When ZrO2 with the monoclinic P21/c structure and 6.25% cationic substitution by Ti (polar-phase (111) in-plane lattice, ε_∥ = -1%, this phase in its lowest-energy epitaxial orientation, single quasirandom Zr30Ti2O64 supercell) is calculated with HSE06 on r2SCAN+rVV10 geometries (remark: not checked against measurements; the monoclinic phase is strongly distorted), the theoretical E_gap (counting any defect levels) is 5.07 eV.
We ran HSE06 on r2SCAN+rVV10 geometries on the nonpolar orthorhombic Pbcn polymorph of Hf0.5Zr0.5O2 at an Sn cation fraction of 6.25% (unstressed, disorder represented by a single Hf15Zr15Sn2O64 quasirandom cell) (remark: not checked against measurements) and found that its theoretical E_gap (counting any defect levels) is 5.93 eV.